{"compound": "HfZrN2", "space_group": "P-6m2", "system": "(11-20) surface, 7.9 Å film", "method": "GGA-PBEsol", "DOS near EF (about ±0.2 eV) [states/eV per atom]": 0.541}
{"compound": "(010)-oriented ordered W0.5Mo0.5Si2 surface", "space_group": "No. 11", "system": "d_slab = 9.1 Å", "method": "r²SCAN", "DOS near EF (about ±0.2 eV) [states/eV per atom]": 0.419}